DFT results

Y₄Mg₆Si₃Ge [No. 1] by r²SCAN -> mean distance from Ge to its nearest neighbour 2.472 Å
Sn3Ge2SiC2 [Pm] by r²SCAN -> mean distance from Ge to its nearest neighbour 2.171 Å, mean distance from Sn to its nearest neighbour 2.390 Å
Si₄CGe₃ [No. 8] by PBEsol -> mean distance from Ge to its nearest neighbour 2.225 Å
Ca₂Rh₂SiGeN₂ [No. 11] by r²SCAN -> mean distance from Ge to its nearest neighbour 1.791 Å